crystal  space group  case  theory  remark  result
monoclinic ZrO2  -  Tc_Zr, charge -1, spin 1, about C1 symmetry, nucleus: Tc with 6 O at 2.00 to 2.22 Å, part of the defect and with the most spin  r2SCAN on HSE06 geometries  not checked against measurements  quadrupole coupling eQVzz/h of ⁹⁹Tc -52.8 MHz
wurtzite AlN  P63mc  Tc on Al's site, charge +2, spin 1, about C3v symmetry, nucleus: Tc with 4 N at 1.89 to 1.94 Å, part of the defect and with the most spin  r2SCAN on HSE06 geometries  not checked against measurements  quadrupole coupling eQVzz/h of ⁹⁹Tc -2.16 MHz
α-quartz SiO2  -  Tc_Si, charge -1, spin 2, about C2 symmetry, nucleus: Tc with 4 O at 1.93 to 1.97 Å, part of the defect and with the most spin  HSE06  not checked against measurements  quadrupole coupling eQVzz/h of ⁹⁹Tc -57.7 MHz; field-gradient asymmetry η 0.40